DFT results

[PBEsol] TiWSi4 [F222], Ta substituting for Ti, 1 in 6: energy of substitution = 0.71 eV
[PBE+D3] β-trisilicon tetranitride [P63/m, #176], gallium-for-silicon substitution (Ga(Si)), substituted fraction x = 1/12 (remark: doubtful: it includes the strain energy of another functional's geometry): energy of substitution = 3.35 eV
[PET-OMAD-S (machine-learned potential)] Li2Mg3As2Se [P4/mmm], Bi substituting for Se, 1 in 4: energy of substitution = 3.28 eV
[r2SCAN] Ge3Si [R3m, #160], antimony-for-germanium substitution (Sb(Ge)) (next to 4 Ge), substituted fraction x = 1/21 (remark: doubtful): energy of substitution = 1.07 eV
[r2SCAN] In [I4/mmm], Pb substituting for In, 1 in 27: energy of substitution = 0.03 eV
[AM05] Zn7S4Se2Te [R3m, #160], bismuth-for-zinc substitution (Bi(Zn)) (site 5 of 7), substituted fraction x = 1/21 (remark: doubtful: it includes the strain energy of another functional's geometry): energy of substitution = 2.42 eV
[PET-OMat-S (machine-learned potential)] Ru8CuAl7 [I4/mmm], In substituting for Al (site 2 of 3), 1 in 14: energy of substitution = 2.04 eV
[PET-MAD-S 1.6 (machine-learned potential)] chalcopyrite copper indium selenide [I-42d, #122], tin-for-indium substitution (Sn(In)), substituted fraction x = 1/8: energy of substitution = 1.21 eV
[PET-OMat-S (machine-learned potential)] hexagonal lutetium sesquioxide, hafnium-for-lutetium substitution (Hf(Lu)), (0001)-oriented, in-plane biaxial strain of -1.5%, 1 of 12 sites doped: energy of substitution = 1.19 eV
[PBEsol] HfSnSi2O8 [I-4m2, #119], antimony-for-silicon substitution (Sb(Si)) (site 2 of 2), substituted fraction x = 1/6 (remark: doubtful): energy of substitution = 6.68 eV
[r2SCAN] La3Si2 [P4/mbm, #127], germanium-for-silicon substitution (Ge(Si)), substituted fraction x = 1/12: energy of substitution = -0.37 eV
[MS2] GeSi2 [P3m1, #156], phosphorus-for-silicon substitution (P(Si)) (next to 4 Si), substituted fraction x = 1/16 (remark: doubtful: it includes the strain energy of another functional's geometry): energy of substitution = 0.47 eV
[PET-OMat-S+D3(BJ) (machine-learned potential)] layered hexagonal aluminium nitride, gallium-for-aluminum substitution (Ga(Al)), substituted fraction x = 1/16: energy of substitution = 2.37 eV
[MACE-MPA-0 (machine-learned potential)] lithium gallium diselenide [P-4m2, #115], cadmium-for-lithium substitution (Cd(Li)), substituted fraction x = 1/8: energy of substitution = 1.18 eV
[PBE+D3(BJ)] NbWS4 [R3m], Fe substituting for Nb, 1 in 4 (remark: doubtful): energy of substitution = 1.53 eV
[SevenNet-l3i5 (machine-learned potential)] cubic lanthanum sesquioxide, zirconium-for-lanthanum substitution (Zr(La)) (site 2 of 2), substituted fraction x = 1/16: energy of substitution = 0.63 eV
[PBE] TlBi2 [P6/mmm, #191], cadmium-for-thallium substitution (Cd(Tl)), substituted fraction x = 1/12: energy of substitution = 0.16 eV
[PBE] GeSi2C2Sn [Cm, #8], boron-for-silicon substitution (B(Si)), substituted fraction x = 1/10 (remark: doubtful: it includes the strain energy of another functional's geometry): energy of substitution = 0.47 eV
[r2SCAN] Ge5HfN8 [I-4], Al substituting for Ge (site 2 of 2), 1 in 10: energy of substitution = -1.64 eV
[rVV10] WMoO6 [Pm, #6], fluorine-for-oxygen substitution (F(O)) (site 2 of 6), ε_biaxial = +3%, strain plane (001) in the ordered-cell basis, doping level 1/24: energy of substitution = -0.90 eV
[LAK] manganous oxide [R-3m, #166], chlorine-for-oxygen substitution (Cl(O)), substituted fraction x = 1/14 (remark: doubtful: it includes the strain energy of another functional's geometry): energy of substitution = 4.68 eV
[PBE] nickel diselenide [Pa-3, #205], boron-for-selenium substitution (B(Se)), substituted fraction x = 1/16 (remark: doubtful: it includes the strain energy of another functional's geometry): energy of substitution = 2.10 eV
[PBE] TiTa2NbC4 [R3m, #160], hafnium-for-titanium substitution (Hf(Ti)), substituted fraction x = 1/4: energy of substitution = 0.00 eV
[PBE+D3] Ge3Si3N8 [R3, #146], indium-for-germanium substitution (In(Ge)), substituted fraction x = 1/6 (remark: doubtful: it includes the strain energy of another functional's geometry): energy of substitution = 2.43 eV